Calculated properties

α-cristobalite SiO2(101) with 4.9 NH2 per nm², reaction N-H* + Hf(MeCp)2Me(OMe) → N-Hf(MeCp)2(OMe)* + CH4 (Hf(MeCp)2Me(OMe) = methoxo(methyl)bis(methylcyclopentadienyl)hafnium), 1.63 nm² cell, gas at 10 Pa by transition-state theory on optB88-vdW//r2SCAN+rVV10 (remark: r2SCAN+rVV10 missed its lab check on sticking probabilities; the slab has a lower form; the surface is metastable, as it has a lower form; with estimated vibrations) -> log10 of net reaction events per site per second at 150 °C, disregarding competing reactions -7.2, log10 of net reaction events per site per second at 250 °C, disregarding competing reactions -6.7, log10 of net reaction events per site per second at 350 °C, disregarding competing reactions -6.3, log10 of net reaction events per site per second at 450 °C, disregarding competing reactions -6.0
a-WO3 with 4.1 OH/nm² (W native oxide model), reaction O-[C5H13O2Si]* + MoCl5 → O-MoCl4* + [C5H13O2Si]Cl at a full inhibitor layer of trimethoxy(propyl)silane (bound by Si(nPr)(OMe)3 + H* → SiC5H13O2* + CH4O; 2.0 per nm²), less one molecule per cell,, 1.46 nm² supercell, gas pressure 10 Pa by transition-state theory on rev-vdW-DF2//r2SCAN+rVV10 (remark: not checked against measurements; an unconfirmed saddle; one patch of a glass that a learned potential made; the separated products may be too high; with estimated vibrations) -> log10 of net reaction events per site per second at 250 °C, disregarding competing reactions -7.2, log10 of net reaction events per site per second at 400 °C, disregarding competing reactions -5.7, log10 of net reaction events per site per second at 550 °C, disregarding competing reactions -4.7
wurtzite CoO(0001) with 5.7 bridging OH per nm² (a model of cobalt's native oxide), reaction [C4H9O3P]H* + MoCl5 → [C4H9O3P]MoCl4* + HCl at a full inhibitor layer of butylphosphonic acid (bound by BuPO3H2 → PC4H10O3* + H*; 2.8 per nm²), 1.40 nm² cell, gas at 10 Pa by transition-state theory on optB88-vdW//r2SCAN+rVV10 (remark: not checked against measurements; a chelated product may be lower; an unconfirmed saddle; its electronic state is in doubt; the separated products may be too high; this method nearly closes the oxide's gap; with estimated vibrations) -> log10 of net reaction events per site per second at 250 °C, disregarding competing reactions 4.1, log10 of net reaction events per site per second at 400 °C, disregarding competing reactions 4.1, log10 of net reaction events per site per second at 550 °C, disregarding competing reactions 4.0
clean Ru(0001) surface, reaction Hf(NMe2)4 → C8H23HfN4* + H* (by C-H scission; Hf(NMe2)4 = tetrakis(dimethylamido)hafnium) at a full inhibitor layer of 1-octanethiol (bound by OctSH → C8H17S* + ½ H2; 5.7 per nm²), 1.57 nm² supercell, gas pressure 10 Pa by transition-state theory on r2SCAN+rVV10 (remark: not checked against measurements; a structure isn't fully relaxed; from a constrained structure, not a true saddle; the final products' energy is unknown; the inhibitors move aside, over an unknown barrier; with estimated vibrations) -> log10 of net reaction events per site per second at 150 °C, disregarding competing reactions -63.2, log10 of net reaction events per site per second at 250 °C, disregarding competing reactions -52.4, log10 of net reaction events per site per second at 350 °C, disregarding competing reactions -45.0
amorphous Al2O3 with 7.2 OH per nm², carrying the product of O-H* + RuCp2 → O-Ru(C5H5)* + CpH, reaction Ru(C5H5)* + H2 → RuH(C5H5)* + H* (with that H on an atom that held the fragment), 1.11 nm² cell, gas at 10 Pa by transition-state theory on optB88-vdW//r2SCAN+rVV10 (remark: not checked against measurements; a bond of the adsorbed molecule is much longer than in the gas; one patch of a glass that a learned potential made; the product can fall back, so it assumes a further step that takes 1 s; the slab has a lower form) -> log10 of net reaction events per site per second at 150 °C, disregarding competing reactions -16.0, log10 of net reaction events per site per second at 250 °C, disregarding competing reactions -15.0, log10 of net reaction events per site per second at 350 °C, disregarding competing reactions -14.3, log10 of net reaction events per site per second at 450 °C, disregarding competing reactions -13.8
a-MoO3 with 4.1 OH/nm² (Mo native oxide model), reaction O-H* + Ru(EtCp)2 → O-Ru(EtCp)* + EtCpH (Ru(EtCp)2 = bis(ethylcyclopentadienyl)ruthenium) at a full inhibitor layer of butanethiol (bound by BuSH + OH* → C4H9S* + H2O; 4.1 per nm²), less one molecule per cell,, 1.46 nm² supercell, gas pressure 10 Pa by transition-state theory on optB88-vdW//r2SCAN+rVV10 (remark: not checked against measurements; a spectator ligand has slipped on or left its metal; from a constrained structure, not a true saddle; its electronic state is in doubt; one patch of a glass that a learned potential made; other bonds change too; with estimated vibrations) -> log10 of net reaction events per site per second at 150 °C, disregarding competing reactions -10.6, log10 of net reaction events per site per second at 250 °C, disregarding competing reactions -7.9, log10 of net reaction events per site per second at 350 °C, disregarding competing reactions -6.8
amorphous HfO2 surface with an OH density of 6.7 nm⁻², reaction Ge2H6 → GeH3* + GeH3*, 1.19 nm² supercell, gas pressure 10 Pa by transition-state theory on r2SCAN+rVV10 (remark: this method missed its lab check on sticking probabilities; a lower path may exist; one patch of a glass that a learned potential made; the product can fall back, so it assumes a further step that takes 1 s; with estimated vibrations) -> log10 of net reaction events per site per second at 150 °C, disregarding competing reactions -13.4, log10 of net reaction events per site per second at 250 °C, disregarding competing reactions -13.4, log10 of net reaction events per site per second at 350 °C, disregarding competing reactions -13.3, log10 of net reaction events per site per second at 450 °C, disregarding competing reactions -13.3
TiN (100), bare, reaction Mo(MeCp)(CO)2(NO) → Mo(MeCp)(CO)2(NO)* (between the inhibitors; Mo(MeCp)(CO)2(NO) = dicarbonyl(methylcyclopentadienyl)(nitrosyl)molybdenum) at a full inhibitor layer of bis(dimethylamino)dimethylsilane (bound by SiMe2(NMe2)2 → SiC4H12N* + C2H6N*; 1.1 per nm²), 1.78 nm² supercell, gas pressure 10 Pa by transition-state theory on rev-vdW-DF2//r2SCAN+rVV10 (remark: not checked against measurements; from a constrained structure, not a true saddle; its electronic state is in doubt; the top may be a constrained point on the way into the layer; the top may be too high; with estimated vibrations) -> log10 of net reaction events per site per second at 150 °C, disregarding competing reactions -2.7
clean W(110) surface, reaction [C6H5N]H* + Hf(NEtMe)4 → [C6H5N]Hf(NEtMe)3* + HNEtMe (Hf(NEtMe)4 = tetrakis(ethylmethylamido)hafnium) at a full inhibitor layer of aniline (bound by aniline → C6H6N* + ½ H2; 2.7 per nm²), 1.48 nm² supercell, gas pressure 10 Pa by transition-state theory on optB88-vdW//r2SCAN+rVV10 (remark: not checked against measurements; with estimated vibrations) -> log10 of net reaction events per site per second at 150 °C, disregarding competing reactions -1.4, log10 of net reaction events per site per second at 250 °C, disregarding competing reactions -2.6, log10 of net reaction events per site per second at 350 °C, disregarding competing reactions -3.3
hydroxylated m-ZrO2(-111) with 4.5 × 10¹⁴ bridging OH/cm², reaction O-H* + MoO2(acac)2 → O-MoO(OH)(acac)2* (MoO2(acac)2 = bis(acetylacetonato)dioxomolybdenum), 1.33 nm² supercell, gas pressure 10 Pa by transition-state theory on HSE06-D3(BJ)//r2SCAN+rVV10 (remark: r2SCAN+rVV10 missed its lab check on sticking probabilities; crowded by its periodic images; includes a rearrangement of the surface; other bonds change too; the product can fall back, so it assumes a further step that takes 1 s; with estimated vibrations) -> log10 of net reaction events per site per second at 150 °C, disregarding competing reactions -4.6, log10 of net reaction events per site per second at 250 °C, disregarding competing reactions -1.4, log10 of net reaction events per site per second at 350 °C, disregarding competing reactions -1.1, log10 of net reaction events per site per second at 450 °C, disregarding competing reactions -3.3
bare NiAl(110), reaction Ru(tmm)(CO)3 → C7H5O3Ru* + H* (by C-H scission; Ru(tmm)(CO)3 = tricarbonyl(trimethylenemethane)ruthenium), 0.92 nm² cell, gas at 10 Pa by transition-state theory on rev-vdW-DF2//r2SCAN+rVV10 (remark: this method missed its lab check on sticking probabilities; a higher saddle may lie on the way; assumes that the H is carried off; the adsorbed molecule has a nearly broken bond; with estimated vibrations) -> log10 of net reaction events per site per second at 150 °C, disregarding competing reactions 4.0, log10 of net reaction events per site per second at 250 °C, disregarding competing reactions 3.1, log10 of net reaction events per site per second at 350 °C, disregarding competing reactions 2.3, log10 of net reaction events per site per second at 450 °C, disregarding competing reactions 1.8
amorphous Ta2O5 surface with an OH density of 4.7 nm⁻², reaction O-H* + Mo(MeCp)(CO)2(NO) → O-Mo(CO)2(NO)* + MeCpH (Mo(MeCp)(CO)2(NO) = dicarbonyl(methylcyclopentadienyl)(nitrosyl)molybdenum), 1.27 nm² supercell, gas pressure 10 Pa by transition-state theory on optB88-vdW//r2SCAN+rVV10 (remark: r2SCAN+rVV10 missed its lab check on sticking probabilities; an upper limit; one patch of a glass that a learned potential made; the slab has a lower form) -> log10 of net reaction events per site per second at 150 °C, disregarding competing reactions 1.1, log10 of net reaction events per site per second at 250 °C, disregarding competing reactions 1.4, log10 of net reaction events per site per second at 350 °C, disregarding competing reactions 0.9, log10 of net reaction events per site per second at 450 °C, disregarding competing reactions 0.6
clean Mo(110) surface, reaction Mo(CO)6 → Mo(CO)5* + CO* at a full inhibitor layer of 3-hexyne (bound by hexyne → C6H9* + ½ H2; 3.3 per nm²), 1.54 nm² supercell, gas pressure 10 Pa by transition-state theory on rev-vdW-DF2//r2SCAN+rVV10 (remark: not checked against measurements; an unconfirmed saddle; with estimated vibrations) -> log10 of net reaction events per site per second at 150 °C, disregarding competing reactions -22.1, log10 of net reaction events per site per second at 250 °C, disregarding competing reactions -18.6, log10 of net reaction events per site per second at 350 °C, disregarding competing reactions -16.1
clean Cu(111) surface, reaction Cu-[C4H11Si]* + HfCl4 → Cu-HfCl3* + [C4H11Si]Cl at a full inhibitor layer of butylsilane (bound by SiH3(nBu) → SiC4H11* + ½ H2; 6.1 per nm²), less one molecule per cell,, 1.48 nm² supercell, gas pressure 10 Pa by transition-state theory on r2SCAN+rVV10 (remark: not checked against measurements; from a constrained structure, not a true saddle; with estimated vibrations) -> log10 of net reaction events per site per second at 150 °C, disregarding competing reactions -23.1, log10 of net reaction events per site per second at 250 °C, disregarding competing reactions -18.7, log10 of net reaction events per site per second at 350 °C, disregarding competing reactions -15.6
silicon (100)-(2×1) surface in which every dimer carries one NH2 group and one hydrogen atom (NH2 always on the same side of the row), reaction Si-H* + RuCp2 → Si-Ru(C5H5)* + CpH (RuCp2 = bis(cyclopentadienyl)ruthenium), 1.18 nm² supercell, gas pressure 10 Pa by transition-state theory on rev-vdW-DF2//r2SCAN+rVV10 (remark: this method missed its lab check on sticking probabilities) -> log10 of net reaction events per site per second at 150 °C, disregarding competing reactions -18.0, log10 of net reaction events per site per second at 250 °C, disregarding competing reactions -14.4, log10 of net reaction events per site per second at 350 °C, disregarding competing reactions -11.9, log10 of net reaction events per site per second at 450 °C, disregarding competing reactions -10.1
clean Pt(111) surface, reaction [C4H9S]* + MoCl5 → Cl* + [C4H9S]MoCl4 at a full inhibitor layer of butanethiol (bound by BuSH → C4H9S* + ½ H2; 5.4 per nm²), less one molecule per cell,, 1.67 nm² supercell, gas pressure 10 Pa by transition-state theory on r2SCAN+rVV10 (remark: not checked against measurements; a lower path may exist; from a constrained structure, not a true saddle; the products lie above the transition state; the separated products may be too high; the top may be a constrained point on the way into the layer; with estimated vibrations) -> log10 of net reaction events per site per second at 250 °C, disregarding competing reactions -2.9, log10 of net reaction events per site per second at 400 °C, disregarding competing reactions 0.4, log10 of net reaction events per site per second at 550 °C, disregarding competing reactions 1.4
4H-SiC(0001), with one H on each top Si atom, reaction Si-H* + Mo(PhEt)2 → Si-Mo(PhEt)(PhEt·H)* (Mo(PhEt)2 = bis(ethylbenzene)molybdenum), 0.98 nm² cell, gas at 10 Pa by transition-state theory on HSE06-D3(BJ)//r2SCAN+rVV10 (remark: r2SCAN+rVV10 missed its lab check on sticking probabilities; a higher saddle may lie on the way; a lower path may exist; a structure isn't fully relaxed; crowded by its periodic images; on the hexagonally stacked one of this polytype's two terraces; other bonds change too; the product can fall back, so it assumes a further step that takes 1 s; with estimated vibrations) -> log10 of net reaction events per site per second at 150 °C, disregarding competing reactions -37.0, log10 of net reaction events per site per second at 250 °C, disregarding competing reactions -32.6, log10 of net reaction events per site per second at 350 °C, disregarding competing reactions -29.5, log10 of net reaction events per site per second at 450 °C, disregarding competing reactions -27.4
disordered RuO2 layer on Ru(0001), with 3.8 OH per nm² (a model of ruthenium's native oxide), reaction hexyne → C6H9* + H* (by C-H scission; hexyne = 3-hexyne), 1.57 nm² supercell, gas pressure 10 Pa by transition-state theory on r2SCAN+rVV10 (remark: this method missed its lab check on sticking probabilities; one patch of a glass that a learned potential made; the product can fall back, so it assumes a further step that takes 1 s; with estimated vibrations) -> log10 of net reaction events per site per second at 150 °C, disregarding competing reactions -5.8, log10 of net reaction events per site per second at 250 °C, disregarding competing reactions -6.8, log10 of net reaction events per site per second at 350 °C, disregarding competing reactions -8.2, log10 of net reaction events per site per second at 450 °C, disregarding competing reactions -9.2
amorphous TiO2 surface with an OH density of 4.1 nm⁻², reaction O-H* + TiCl4 → O-TiCl3* + HCl at a full inhibitor layer of (dimethylamino)trimethylsilane (bound by SiMe3(NMe2) + H* → SiC3H9* + C2H7N; 3.4 per nm²), less one molecule per cell,, 1.46 nm² supercell, gas pressure 10 Pa by transition-state theory on optB88-vdW//r2SCAN+rVV10 (remark: not checked against measurements; one patch of a glass that a learned potential made; with estimated vibrations) -> log10 of net reaction events per site per second at 150 °C, disregarding competing reactions 2.6, log10 of net reaction events per site per second at 250 °C, disregarding competing reactions 1.9, log10 of net reaction events per site per second at 350 °C, disregarding competing reactions 1.4